First-principles data

HSE06 on r2SCAN+rVV10 geometries run on zinc blende GaN with Ca on 8.33% of the cation sites and Ti on 8.33% of the cation sites, stress-free, one quasi-random Ga40Ca4Ti4N48 cell (remark: not checked against measurements) finished: energy relative to the wurtzite phase = 18.1 meV per formula unit